[r2SCAN+rVV10] CaLaAgTe3 (space group P21/m): enthalpy of formation = -1.40 eV/atom
[r2SCAN+rVV10] ScTe4 (space group P4/mcc): enthalpy of formation = -0.65 eV/atom
[r2SCAN] tetragonal NiPdZnAl (space group P4mm): enthalpy of formation = -0.60 eV/atom
[r2SCAN] monoclinic Y4Co2Pd (space group Cm): enthalpy of formation = -0.23 eV/atom